formula; case; functional; remark; reactant adsorption energy (negative if bound) [eV]; E_rxn (product minus isolated reactants) [eV]
α-cristobalite SiO2(101) surface with 4.9 single silanols/nm²; etch step (*O)3SiBr + HF(g) → (*O)2SiBrF + *OH (HF breaking the Si-O back bond), cell area 1.63 nm²; HSE06-D3(BJ)//r2SCAN+rVV10 with a ωB97M-V cluster correction; not checked against measurements; -0.58; 0.75